Calculated properties

When the (001) facet of orthorhombic WPt₂ intermetallic in Cmcm (film thickness 4.5 Å) is calculated with HSE06 hybrid DFT (remark: doubtful: it includes the strain energy of another functional's geometry), the specific surface energy is 2.14 J/m2.

When the (112̄0) facet of trigonal CaScCu₂Ga₂ intermetallic in P3̄m1 (film thickness 6.4 Å) is calculated with r2SCAN+D3(BJ)-ATM, the specific surface energy is 1.68 J/m2.

When the (001) facet of orthorhombic V₃CrMn intermetallic in Cmcm (film thickness 4.0 Å) is calculated with r2SCAN meta-GGA, the specific surface energy is 3.17 J/m2.

When the (110) surface of Y3Au2Zn in P4/mmm (12.6 Å film) is calculated with DFT (PBEsol), the specific surface energy is 1.14 J/m2.

We ran HISS on the (010) facet of monoclinic cesium barium tin sulfide (Cs₂BaSn₂S₄) in C2/m (film thickness 8.3 Å) (remark: doubtful: it includes the strain energy of another functional's geometry) and found that its specific surface energy is 0.14 J/m2.

When the (001) surface of CrGe2 in Pnma (16.3 Å film) is calculated with PET-OMat-S (machine-learned potential), the specific surface energy is 1.63 J/m2.

We ran HISS on the (110) facet of tetragonal Mg₄HfAg₅ intermetallic in P4/mmm (film thickness 9.0 Å) (remark: doubtful: it includes the strain energy of another functional's geometry) and found that its specific surface energy is 1.08 J/m2.

We ran r2SCAN meta-GGA on the (101̄1) facet of trigonal magnesium zinc nitride (MgZn₂N₂) in P3̄m1 (film thickness 5.1 Å) and found that its specific surface energy is 1.10 J/m2.

When the (001) facet of monoclinic CrLiGe₂O₆ in C2/c (film thickness 10.2 Å) is calculated with HSE06 hybrid DFT, the specific surface energy is 1.21 J/m2.

When the (010) facet of triclinic Ga₃InPSb₃ in P1 (film thickness 10.7 Å) is calculated with HSE06 hybrid DFT (remark: doubtful: it includes the strain energy of another functional's geometry), the specific surface energy is 0.44 J/m2.

We ran r2SCAN meta-GGA on the (112̄0) facet of rhombohedral Pt₂Sn₃ intermetallic in R3̄c (film thickness 10.2 Å) and found that its specific surface energy is 0.99 J/m2.

When the (010) facet of orthorhombic yttrium iridium silicide (Y₂IrSi) in Amm2 (film thickness 4.1 Å) is calculated with HSE12 (remark: doubtful: it includes the strain energy of another functional's geometry), the specific surface energy is 1.38 J/m2.

When the (100) facet of orthorhombic rubidium platinum telluride (Rb₂PtTe₂) in Immm (film thickness 10.0 Å) is calculated with DFT-LDA (remark: doubtful: it includes the strain energy of another functional's geometry), the specific surface energy is 0.77 J/m2.

We ran DFT (PBEsol) on the (110) facet of cubic RhCoAl₂ intermetallic in Fm3̄m (film thickness 8.2 Å) and found that its specific surface energy is 2.22 J/m2.

When the (001) facet of orthorhombic Nb₂Sn₃ intermetallic in Cmce (film thickness 7.1 Å) is calculated with r2SCAN meta-GGA, the specific surface energy is 1.41 J/m2.

We ran PET-OMAD-S+D3(BJ) (machine-learned potential) on the (110) facet of orthorhombic strontium calcium gold nitride (SrCaAuN) in Cmcm (film thickness 10.8 Å) and found that its specific surface energy is 1.42 J/m2.

We ran DFT (PBEsol) on the (110) facet of tetragonal Y₅ScAl₄ intermetallic in P4/mmm (film thickness 5.0 Å) and found that its specific surface energy is 1.17 J/m2.

When the (100) facet of tetragonal silver arsenide (Ag₈As) in I4/mmm (film thickness 13.0 Å) is calculated with MACE-MPA-0 (machine-learned potential), the specific surface energy is 0.80 J/m2.

When the (010) facet of orthorhombic TiIr₂ intermetallic in Cmmm (film thickness 11.8 Å) is calculated with SCAN+rVV10 (remark: doubtful: it includes the strain energy of another functional's geometry), the specific surface energy is 3.59 J/m2.

When the (100) surface of YB2C in Pbam (10.0 Å film) is calculated with DFT (PBEsol), the specific surface energy is 2.60 J/m2.

When the (001) facet of tetragonal WRh₂ intermetallic in I4₁/amd (film thickness 22.9 Å) is calculated with r2SCAN meta-GGA, the specific surface energy is 3.35 J/m2.

We ran vdW-DF-cx on the (100) facet of tetragonal NaBGeO₄ in I4̄ (film thickness 4.8 Å) (remark: doubtful: it includes the strain energy of another functional's geometry) and found that its specific surface energy is 0.59 J/m2.

We ran r2SCAN meta-GGA on the (311) surface of Cu3Ge in Pm-3m (11.0 Å film) and found that its specific surface energy is 1.30 J/m2.

We ran HSE06 hybrid DFT on the (112̄0) facet of rhombohedral MgAg₃Ga₃ intermetallic in R3̄m (film thickness 8.3 Å) (remark: doubtful: it includes the strain energy of another functional's geometry) and found that its specific surface energy is 0.69 J/m2.